Sr-Al-Ga compound Sr$_{4}$Al$_{3}$Ga$_{3}$ (space group Amm2)
functional: DFT (PBEsol)
remark: doubtful: two programs disagree under PBEsol
mixing enthalpy with respect to Cmcm Sr$_{2}$Ga$_{3}$ and Cmcm Sr$_{2}$Al$_{3}$: -0.766 meV/atom

Sr-Al-Ga compound Sr$_{4}$AlGa$_{5}$ (space group Amm2)
functional: BLYP
remark: doubtful: it includes the strain energy of another functional's geometry
mixing enthalpy with respect to Cmcm Sr$_{2}$Ga$_{3}$ and Cmcm Sr$_{2}$Al$_{3}$: -9.305 meV/atom